WC run on C15 uranium dialuminide finished: electronic density of states near the Fermi level (within about 0.2 eV) = 1.732 states/eV per atom, spin polarization near the Fermi level = 32.09 %, largest atomic spin magnetic moment = 1.893 μ_B
DFT (r2SCAN) run on AgNi₄ (space group I4/m) finished: ΔHf = 0.20 eV atom⁻¹